First-principles data

At the PBEsol on HSE06 geometries level, Ge on In's site next to Zn on In's site in bixbyite In2O3 (Ia-3) (charge +1, spin 1/2, on the In site with 6 O at a mean 2.18 Å and the In site with 6 O at a mean 2.19 Å, about C1 symmetry, nucleus: In with 6 O at 2.16 to 2.26 Å, 2.26 Å from the atom with the most spin) (remark: a lower, rearranged state exists) shows a quadrupole coupling eQVzz/h of ¹¹⁵In of 149 MHz and a net spin on the atom (in its Voronoi cell) of -0.002 electrons.
According to PBEsol on HSE06 geometries, a missing oxygen atom in InGaZnO4 (indium gallium zinc oxide) (P2/m, #10) (Ga and Zn ordered in rows, charge +1, spin 1/2, on the O site with 3 In and 1 Zn at a mean 2.12 Å, about Cs symmetry, nucleus: In with 6 O at 2.15 to 2.21 Å, 5.81 Å from the atom with the most spin) (remark: this charge is never the stable one) has a quadrupole coupling eQVzz/h of ¹¹⁵In of 148 MHz and a net spin on the atom (in its Voronoi cell) of 0.003 electrons.
At the PBEsol on HSE06 geometries level, substitutional niobium on the tin site next to substitutional indium on the tin site in tetragonal rutile stannic oxide (charge +1, spin 1/2, about Cs symmetry, nucleus: In with 6 O at 2.09 to 2.28 Å, part of the defect, 2.28 Å from the atom with the most spin) shows a quadrupole coupling eQVzz/h of ¹¹⁵In of 178 MHz and a net spin on the atom (in its Voronoi cell) of -0.004 electrons.